{"formula": "orthorhombic Ti3Nb", "sg": "Amm2", "case": "(010) surface, 6.3 Å film", "xc": "DFT-PBEsol", "electronic density of states near the Fermi level (within about 0.2 eV) [states/eV per atom]": 1.762}
{"formula": "ScFeSi", "case": "film, in (100) orientation,, about 10 Å thick (on the ordered crystal's own axes), with Ni for the outermost Fe", "xc": "DFT (r2SCAN)", "electronic density of states near the Fermi level (within about 0.2 eV) [states/eV per atom]": 0.340, "spin polarization near EF [%]": -25.05, "largest local magnetic moment (spin contribution) [Bohr magnetons]": 1.229}
{"formula": "LaCu2", "case": "film, in (110) orientation,, about 13 Å thick", "xc": "BEEF-vdW", "electronic density of states near the Fermi level (within about 0.2 eV) [states/eV per atom]": 0.723}
{"formula": "LaRhAl2", "case": "(001) film, about 11 Å thick (on the ordered crystal's own axes), with Ga for the outermost Al", "xc": "DFT (r2SCAN)", "electronic density of states near the Fermi level (within about 0.2 eV) [states/eV per atom]": 0.637}